Calculated properties

compound & space group & system & theory & result \\
\hline
AuPd$_2$ & No. 71 & - & PET-OMAD-S (machine-learned potential) & Hill shear modulus 44.01 GPa; aggregate Young's modulus Y (VRH) 122.0 GPa; VRH Poisson's ratio 0.386; longitudinal acoustic velocity (polycrystalline average) 4.003 km/s; transverse elastic wave velocity in the polycrystal 1.723 km/s; Debye temperature Θ$_D$ from the average sound velocity 233.5 K \\
Ga$_3$AlSbP$_2$N & No. 25 & - & MACE-MPA-0 (machine-learned potential) & longitudinal acoustic velocity (polycrystalline average) 5.200 km/s; transverse elastic wave velocity in the polycrystal 2.825 km/s; Debye temperature Θ$_D$ from the average sound velocity 349.0 K \\
InGa2AlAsSb3 & Cm & - & PBE0 & calculated band gap 1.5 eV \\
ZrTaSi & P4/nmm & - & PET-OMAD-S (machine-learned potential) & elastic stiffness c11 176.7 GPa; elastic stiffness c12 184.5 GPa; elastic stiffness c13 86.44 GPa; elastic stiffness c33 302.4 GPa; elastic stiffness c44 81.05 GPa \\
GaB4N4Sb & Imm2 & - & r2SCAN+SOC & density of states within about 0.2 eV of the Fermi energy 0.127 states/eV per atom \\
CdZn$_3$Hg$_2$S$_5$Se & No. 8 & (001)-plane biaxial strain: +1.2% & DFT-PBEsol & strain energy 2.231 meV atom⁻¹; ⟨σ$_∥$⟩ (tension positive) 1.322 GPa \\
MgHgTe$_2$ & No. 122 & - & DFT-HSE06 & elastic stiffness c13 32.88 GPa; elastic stiffness c33 51.13 GPa; elastic stiffness c44 20.02 GPa; VRH Poisson's ratio 0.335; longitudinal acoustic velocity (polycrystalline average) 3.159 km/s; transverse elastic wave velocity in the polycrystal 1.573 km/s \\
CsLuSTe & R3m & on the lattice of CsLaSTe & r2SCANh & calculated minimum direct band gap 2.860 eV \\
HgSnS2 & R-3m & - & DFT (LDA) & density of states within about 0.2 eV of the Fermi energy 0.201 states/eV per atom \\
Sc$_3$MnIn$_2$ & No. 123 & - & WC & net magnetic moment μ 0.1 μB/atom \\
BaAgCu & No. 187 & - & DFT-PBEsol & basal-plane ρλ 18.29 10⁻¹⁶ Ω m²; ρλ along the c-axis 25.53 10⁻¹⁶ Ω m² \\
HfZrGe$_2$O$_8$ & No. 8 & - & DFT-r2SCAN & lowest zone-centre optic mode frequency (negative when imaginary) 91.64 1/cm \\